the gas-phase dissociation MgCp(NCO) → Mg(NCO) + Cp / ωB97M-V//ωB97X-D3(BJ) (remark: not checked against measurements) / bond dissociation energy at 0 K: 3.66 eV
an O vacancy with added 2 H near the interface of Si4O5N2 on Si(001), 0.3 Å into the amorphous Si4O5N2 from interface 1 / HSE06 (remark: one site in one model; the passivant doesn't stay bonded at the defect) / net spin moment (charge state +1): 1 μB / largest Hirshfeld spin of one atom, on Si (charge state +1): 0.46 μB
bare Ru(0001) surface, reaction Ti(NMe2)3* → Ti(NMe2)2* + NMe2* (further dissociation; following Ti(NMe2)4 → Ti(NMe2)3* + NMe2*; the grafted Ti is bonded to three Ru of the surface), 1.01 nm² cell / RPBE//r2SCAN+rVV10 (remark: not checked against measurements) / reaction energy: 0.56 eV / reaction energy (to the product, at the best site found): 0.04 eV
diamond-cubic germanium [Fd-3m, No. 227], P_{Ge}–P_{Ge}, in its lowest form at each charge / HSE06 (remark: the pair may not be bound) / change in formation energy at a hydrostatic volume change of -1.5% (charge +1, Fermi level at the valence band top): -30 meV / change in formation energy at a hydrostatic volume change of +1.5% (charge +1, Fermi level at the valence band top): 27 meV / change in formation energy at -2% biaxial strain in the (001) plane in the most favourable orientation (charge +1, Fermi level at the valence band top): 24 meV / change in formation energy at +2% biaxial strain in the (001) plane in the most favourable orientation (charge +1, Fermi level at the valence band top): 205 meV / change in formation energy at -1% strain under uniaxial stress along [110] in the most favourable orientation (charge +1, Fermi level at the valence band top): 18 meV / change in formation energy at +1% strain under uniaxial stress along [110] in the most favourable orientation (charge +1, Fermi level at the valence band top): 14 meV
lone V atom on a substrate-free pristine 1T-HfSe2 single layer / rev-vdW-DF2 on r2SCAN+rVV10 geometries (remark: not checked against measurements) / barrier to pass through the sheet from where it lands: 1.83 eV
unsupported (010) nanosheet comprising 6 cationic layers of m-Hf0.5Zr0.5O2 (P21/c), Hf and Zr in alternate planes, with 4 H2O taken up on each face per 27 Å² cell / LDA on r2SCAN+rVV10 geometries (remark: the same calculation in r2SCAN+rVV10 missed its lab check) / surface energy (mean of both faces, relative to the crystal and free H2O at 0 K): -1.79 J/m² / energy change from the bare film (per H2O taken up, negative if favorable): -1.424 eV
wurtzite gallium nitride, F_{i} center, charge 0, spin 1/2, about Cs symmetry, nucleus: Ga with 1 F at 1.87 Å and 3 N at 1.90 to 1.92 Å, 3.03 Å from the atom with the most spin / HSE06 (remark: this charge is never the stable one; the isotropic part lacks core polarization) / isotropic ⁶⁹Ga hyperfine coupling a: -5.41 MHz / axial ⁶⁹Ga hyperfine coupling b (A∥ = a + 2b): 0.23 MHz
surface decomposition of Al(CH3O)Cl* to Al(CH3O)* + Cl* on the Al termination of Al3Ta(110) / harmonic transition-state theory on RPBE//rev-vdW-DF2 / log10 of the forward rate constant in s⁻¹ (200 °C): 3.9 / log10 of the forward rate constant in s⁻¹ (300 °C): 5.4 / log10 of the forward rate constant in s⁻¹ (400 °C): 6.5 / log10 of the backward rate constant in s⁻¹ (300 °C, per site at unit coverages): 12.9
amorphous In-Ga-Zn oxide (In:Ga:Zn = 1:3:6), Zn atom (bonded to 5 O; 3.19 Å from the defect) at interstitial H (charge -1; as H on metal; nearest metals Ga at 1.6 Å, Zn at 1.9 Å, Ga at 2.5 Å, Zn at 3.2 Å and Zn at 3.5 Å) / r2SCAN (remark: not checked against measurements; a learned potential made the glass; usually not the lowest form at this charge; without the cell's charged background, about 0.2 eV higher per unit of positive charge; with the core hole its sign may differ) / initial-state Zn 1s binding-energy shift (relative to its element's mean in the defect-free film): 0.06 eV / initial-state Zn 1s binding-energy shift (relative to the same atom without the defect): -0.04 eV
neutral In–P bond hydrolysis in In(OH)2(H2O)–PH2 (InP cluster model) in water, 2 further explicit waters, in pure water, hydrolysis / ωB97M-V/C-PCM//B3LYP-D4 (remark: this method missed its lab check; includes the metal's uptake of water; the metal may hold too few waters) / Gibbs energy of the reactant complex relative to the separated reactants (25 °C): -13.8 kJ/mol / Gibbs energy of the first transition state relative to the separated reactants (H transfer, 25 °C): 84.5 kJ/mol / Gibbs energy of the intermediate relative to the separated reactants (with the bond whole and no new group other than water on the metal, 25 °C): 21.6 kJ/mol / Gibbs energy of the second transition state relative to the separated reactants (In-P breaks, 25 °C): 36.5 kJ/mol / Gibbs energy of the product complex relative to the separated reactants (25 °C): 40.5 kJ/mol
gallium [Cmcm, No. 63] / LAK (remark: not checked against measurements; the lattice has imaginary phonons at 295 K in one or more functionals) / ballistic conductance per area (across the (001) plane): 1.21 ×10¹⁵ S/m² / ballistic conductance per area (across the (100) plane): 0.862 ×10¹⁵ S/m² / ballistic conductance per area (across the (010) plane): 0.940 ×10¹⁵ S/m² / ballistic conductance per area (across the (110) plane): 0.878 ×10¹⁵ S/m² / ballistic conductance per area (across the (101) plane): 1.07 ×10¹⁵ S/m² / ballistic conductance per area (across the (011) plane): 1.14 ×10¹⁵ S/m²
amorphous SiO2 film surface with an areal OH density of 4.1/nm², GeH4 adsorbed, 1.45 nm² cell / HSE06-D3(BJ)//r2SCAN+rVV10 (remark: not checked against measurements; one patch of a glass that a learned potential made; the reference surface relaxed to a lower form; the slab has a lower form) / molecular adsorption energy (negative if bound): -0.41 eV
bare RuAl(110), C atom (in C4F3; bonded to 2 C, and to Ru of the surface) of reacted hexafluorobutadiene (split into 3 × F (on Al and Ru) and C4F3 (on Al and Ru)), coverage 1.00 per nm² / RPBE ΔSCF on r2SCAN+rVV10 geometries (remark: its lab check passed, but had no case like this; other products may be lower) / core-level C 1s binding energy (from the Fermi level, calibrated to one measured line): 284.27 eV
a-TiO2 with 4.1 OH groups per nm² after chemisorption of Ru(PhEt)(Et-chd) at a surface O-H site to form O-Ru(PhEt)(Et-chd·H)*, reaction Ru(PhEt)(Et-chd·H)* + H2 → RuH(PhEt)* + Et-chd·H2, 1.46 nm² cell, gas at 10 Pa / transition-state theory on optB88-vdW//r2SCAN+rVV10 (remark: not checked against measurements; a higher saddle may lie on the way; a lower path may exist; one patch of a glass that a learned potential made; the precursor's own reaction is doubtful; the saddle may be that of another motion; with estimated vibrations) / log10 of the rate constant of the reaction from the adsorbed state in s⁻¹ (250 °C): -0.5
Sn–Sn pair (neutral atoms, isolated), lowest electronic state found, relative to the separate atoms / scalar-relativistic PBE0 (remark: not checked against measurements) / interaction energy (0.35 Å apart): 9278.2 eV / interaction energy (0.4 Å apart): 6457.4 eV / interaction energy (0.45 Å apart): 4695.9 eV / interaction energy (0.5 Å apart): 3494.9 eV / interaction energy (0.6 Å apart): 1986.6 eV / interaction energy (0.7 Å apart): 1153.2 eV
Si dangling bond (backed by three N) with added Br near the interface of SiO2 on Si3N4, 2.0 Å into the amorphous Si3N4 from interface 1 / HSE06 (remark: one site in one model; shallow levels aren't counted; a lower structure may be missing) / stable charge across the gap of amorphous Si3N4: 0.00 e